Calculated properties

- LaInS$_{3}$ (space group Pnma, No. 62): DFT (r2SCAN) electron effective mass m* 1.15 m0